DFT (r2SCAN) gives an In atom (bonded to 5 O; 3.05 Å from the defect) at an O vacancy (charge 0; the missing O was bonded to 3 Ga; nearest metals Ga at 1.5 Å, Ga at 1.7 Å, Ga at 2.5 Å, In at 3.0 Å and Ga at 3.3 Å) in In-Ga-O in the amorphous phase (In:Ga at. ratio 1:1) (remark: such values missed their lab check, which had only other elements; a learned potential made the glass) a ¹¹⁵In quadrupolar coupling constant C_Q of 266 MHz and an EFG tensor asymmetry of 0.47.
PBE0-D3(BJ) gives the gas-phase reaction Hf(NMe2)3(dmp) → Hf(NMe2)3 + dmp (dmp: 3-dimethylaminopropyl) a r(Hf-C), leaving ligand, reactant geometry of 2.265 Å, a r(Hf-N), leaving ligand, reactant geometry of 2.565 Å, a summed Wiberg-Mayer bond order to the departing ligand of 1.00, a Bader charge of the leaving ligand in the reactant of -0.57 e and an electronic bond dissociation energy without fragment relaxation of 444 kJ mol⁻¹.
DFT (LDA) gives wz-ZnO:Li,Sc with 8.33% Li and 8.33% Sc as percentages of all cation sites (cell and ions relaxed to zero stress, single Zn₄₀Li₄Sc₄O₄₈ SQS cell) (remark: not checked against measurements) a clamped static relative permittivity perpendicular to the c axis of 9.04 and a static dielectric tensor component ε_33 at fixed strain of 11.31.
transition-state theory on rev-vdW-DF2//r²SCAN+rVV10 gives the reaction Mo(NMe2)4 → C8H23MoN4* + H* (by C-H scission, on the surface's metal atoms; Mo(NMe2)4 = tetrakis(dimethylamido)molybdenum) on bare TiN(100) (1.16 nm² cell, gas at 10 Pa) (remark: this method missed its lab check on sticking probabilities; crowded by its periodic images; other bonds change too; the path was followed in a higher electronic state) a log10 of the reverse rate constant in s⁻¹ at 250 °C of 6.9.
DFT-PBEsol predicts that polar orthorhombic (Pca21) Hf0.25Zr0.75O2 with Sc on 6.25% of the cation sites and compensating vacancies on 1.56% of the O sites (stress-free, one quasi-random Zr23Hf7Sc2O63 cell, single domain, axis 1 the long one and 3 along the polarization as counted from fluorite) (remark: not checked against measurements) has an elastic stiffness coefficient c44 (Voigt notation) of 78 GPa, an elastic stiffness coefficient c55 (Voigt notation) of 79 GPa and an elastic stiffness coefficient c66 (Voigt notation) of 112 GPa.
LAK on r²SCAN geometries predicts that a Zn atom (bonded to 5 O; to 4 O without the defect; 3.22 Å from the defect) at an O vacancy (charge 0; the missing O was bonded to 3 In and 1 Ga; nearest metals In at 1.5 Å, In at 1.9 Å, Ga at 2.4 Å, In at 2.8 Å and Zn at 3.2 Å) in amorphous In-Ga-Zn oxide (In:Ga:Zn = 2:1:1) (remark: such values missed their lab check; a learned potential made the glass; includes a lasting rearrangement of the glass) has a ⁶⁷Zn NQCC (C_Q) of 18.7 MHz.
harmonic transition-state theory on r²SCAN+rVV10//rev-vdW-DF2 predicts that the surface reaction CH₂C(O)CHC(C)O_ads → CC(O)CHCO_ads + CH₂_ads over Co(0001) (remark: the same calculation in rev-vdW-DF2 missed its lab check on barriers; its magnetic state may differ from rev-vdW-DF2's) has a log10 of the forward rate constant in s⁻¹ at 200 °C of -0.2, a log10 of the forward rate constant in s⁻¹ at 300 °C of 2.2, a log10 of the forward rate constant in s⁻¹ at 400 °C of 3.9 and a base-10 logarithm of the per-site reverse rate constant in s⁻¹ at 300 °C and unit coverages of 11.9.
scalar-relativistic Hartree-Fock predicts that an isolated Ar⁰–Mn⁰ atom pair (lowest-lying state found, central collision (b = 0), energy in the centre-of-mass frame) (remark: not checked against measurements) has a minimum approach distance at an energy of 1000 eV of 0.4815 Å and a minimum approach distance at an energy of 3000 eV of 0.3215 Å.
HSE06 (relaxed in HSE06) gives O-vacancy defect in amorphous Ga₂O₃ (structure 4, 180 atoms per cell, E_F = E_C, μ = ½E(O₂)) (remark: a learned potential made the glass; not checked against measurements; corrected for the glass's own relaxation) a defect formation energy at the lowest-energy site, q = +2 of 3.70 eV.
binary-encounter-Bethe (BEB) theory on Hartree-Fock orbitals with an ωB97M-V threshold predicts that gaseous ZnMeF (name: fluoro(methyl)zinc) (remark: not checked against measurements) has a σ_max (total electron-impact ionization) of 6.35 Å² and an electron energy at which the ionization cross section peaks of 98 eV.
r²SCAN+rVV10 gives rock salt AlN with Mg on 33.3% of the cation sites and Ta on 16.7% of the cation sites (stress-free, one quasi-random Al24Mg16Ta8N48 cell) an effective coordination number of N of 5.7 and a mean bond length around N of 2.088 Å.
harmonic transition-state theory on r²SCAN+rVV10//rev-vdW-DF2 predicts that the surface reaction CCHCHCH(C)O_ads → CCHCHCHO_ads + C_ads over Ru(101̄1) (remark: the same calculation in rev-vdW-DF2 missed its lab check on barriers) has a log10 of the forward rate constant in s⁻¹ at 200 °C of 6.2, a log10 of the forward rate constant in s⁻¹ at 300 °C of 7.4, a log10 of the forward rate constant in s⁻¹ at 400 °C of 8.3 and a base-10 logarithm of the per-site reverse rate constant in s⁻¹ at 300 °C and unit coverages of -5.3.